DFT results

| Formula | System | Theory | Remark | Reverse barrier [eV] |
|---|---|---|---|---|
| dangling bond on an As atom bonded to three Ga, near the HfO₂–GaAs(110) interface | 1.2 Å into the GaAs from interface 2, the lower (110) face of GaAs against HfO2, total charge 0, reaction: As• + H2O → As-OH + H | RPBE | one path at one site in one model; the released atom ends up bonded, not free; an end point may not be fully relaxed; the end is hardly a minimum; the climb out of an intermediate well exceeds this barrier; more than one step, with one saddle converged; not checked against measurements | 0.04 |